r2SCAN predicts that tetragonal Au1 Ga2 Pt2(1 0 0) surface [P4/mbm] (thickness t = 7.4 Å) has a density of states within about 0.2 eV of the Fermi level of 0.323 states/eV per atom.